Calculated properties

1. Co3AgCu4 [No. 8]: PBEsol+DMFT largest lasting magnetic moment of any d shell in the paramagnetic regime 1.196 μB, max. d-shell μ_inst 1.702 μB, mass enhancement m*/m 2.978
2. VRh [No. 123]: PBEsol+DMFT largest lasting magnetic moment of any d shell in the paramagnetic regime 0.371 μB, max. d-shell μ_inst 1.912 μB, mass enhancement m*/m 1.353
3. Mn2IrRh2PtAl2 [No. 82]: PBEsol+DMFT largest lasting magnetic moment of any d shell in the paramagnetic regime 3.903 μB, max. d-shell μ_inst 4.015 μB
4. Zr2Nb2B3 [C2/m]: PBEsol+DMFT largest lasting magnetic moment of any d shell in the paramagnetic regime 0.079 μB, max. d-shell μ_inst 1.679 μB, mass enhancement m*/m 1.046
5. YIrFeB2 [No. 119]: PBEsol+DMFT largest lasting magnetic moment of any d shell in the paramagnetic regime 0.226 μB, max. d-shell μ_inst 1.710 μB, mass enhancement m*/m 1.248
6. RbCuCoTe2 [No. 119]: PBEsol+DMFT largest lasting magnetic moment of any d shell in the paramagnetic regime 2.837 μB, max. d-shell μ_inst 2.876 μB
7. NbIr [No. 123], -0.8% biaxial strain in the (100) plane: PBEsol+DMFT largest lasting magnetic moment of any d shell in the paramagnetic regime 0.092 μB, max. d-shell μ_inst 1.714 μB, mass enhancement m*/m 1.076
8. Ti2InAl [No. 123], -1.6% biaxial strain in the (100) plane: PBEsol+DMFT largest lasting magnetic moment of any d shell in the paramagnetic regime 0.299 μB, max. d-shell μ_inst 1.666 μB, mass enhancement m*/m 1.322
9. 2H-niobium(IV) sulfide [No. 194]: PBEsol+DMFT largest lasting magnetic moment of any d shell in the paramagnetic regime 0.243 μB, max. d-shell μ_inst 1.690 μB, mass enhancement m*/m 1.171
10. FeNi4Cd3 [No. 123], on the lattice of FeNi4Zn3: PBEsol+DMFT largest lasting magnetic moment of any d shell in the paramagnetic regime 2.002 μB, max. d-shell μ_inst 2.421 μB
11. MnBAsO [Pmc21], at 6 GPa: PBEsol+DMFT largest lasting magnetic moment of any d shell in the paramagnetic regime 3.799 μB, max. d-shell μ_inst 3.926 μB
12. SrCoGaO6 [No. 149]: PBEsol+DMFT (remark: doubtful: the run may have ended in a false, metastable or unconverged electronic or spin state) largest lasting magnetic moment of any d shell in the paramagnetic regime 1.429 μB, max. d-shell μ_inst 2.128 μB
13. La2Cu2S5 [No. 84]: PBEsol+DMFT largest lasting magnetic moment of any d shell in the paramagnetic regime 0.016 μB, max. d-shell μ_inst 0.347 μB, mass enhancement m*/m 1.002
14. Co2CuSn4 [No. 12]: PBEsol+DMFT largest lasting magnetic moment of any d shell in the paramagnetic regime 0.287 μB, max. d-shell μ_inst 1.396 μB, mass enhancement m*/m 1.452
15. Mg2Fe2Ge2N [No. 12], +1% biaxial strain in the (010) plane: PBEsol+DMFT largest lasting magnetic moment of any d shell in the paramagnetic regime 0.356 μB, max. d-shell μ_inst 1.810 μB, mass enhancement m*/m 1.411
16. Ni7Ge [P-6m2], +3.6% biaxial strain in the (0001) plane, other dimensions held: PBEsol+DMFT largest lasting magnetic moment of any d shell in the paramagnetic regime 0.370 μB, max. d-shell μ_inst 1.046 μB, mass enhancement m*/m 2.145